Computed values

Q: What does DFT-HSE06 give for a neutral Ga-on-Si antisite in RuCoGaSi (space group F-43m) (32-atom cell, from the pure elements) (remark: doubtful: it includes the strain energy of another functional's geometry)?
A: The defect formation enthalpy ΔHf is -0.3 eV.

Task: estimate the r2SCAN+SOC result for the (110) surface of MgZrRhIn (space group F-43m) (4.6 Å film).
Answer: surface energy 1.4 J m-2